First-principles data

According to DD-PBE0 on HSE06 geometries, Hf on Zr's site next to N on O's site in monoclinic ZrO2 (P21/c) (charge 0, spin 1/2, on the O site with 3 Zr at a mean 2.09 Å, about C1 symmetry, nucleus: Zr with 6 O at 2.04 to 2.27 Å and 1 N at 2.20 Å, 2.2 Å from the atom with the most spin) (remark: this charge is never the stable one; the isotropic part is numerically unsure by about 3 MHz; the isotropic part lacks core polarization) has an a_iso(⁹¹Zr) of 9.37 MHz.